Ra2BiCoO6 in C2/m by r²SCAN+U → volume per atom 15.4 Å3/atom
V<sub>5</sub>B<sub>10</sub>C<sub>2</sub> in #38 by DFT (r2SCAN) → volume per atom 7.9 Å3/atom
CdNiTcO<sub>4</sub> in #74 by r²SCAN+U → volume per atom 12.2 Å3/atom
WMnFeB<sub>2</sub> in #65 by DFT (r2SCAN) → volume per atom 9.9 Å3/atom
ReMn<sub>2</sub> in #63 by DFT (PBE) → volume per atom 12.2 Å3/atom
Ba<sub>2</sub>ScO<sub>3</sub>F in #107 by DFT (r2SCAN) → volume per atom 16.6 Å3/atom
Co<sub>10</sub>AsO<sub>16</sub> in #10 by r²SCAN+U → volume per atom 9.8 Å3/atom
LaPd<sub>2</sub>Al<sub>2</sub> in #129 by DFT (r2SCAN) → volume per atom 19.7 Å3/atom